Crystal & Symmetry & Functional & Remark & Energy of mixing from PtPdS4 and PtPdSe4 in the C2/m structure [meV/atom] \\
\hline
monoclinic PtPdSe3S & Cm, No. 8 & SevenNet-l3i5 (machine-learned potential) & doubtful: it includes the strain energy of another functional's geometry & -1.691 \\
monoclinic PtPdSeS3 & Cm, No. 8 & TPSS & doubtful: it includes the strain energy of another functional's geometry & 6.180 \\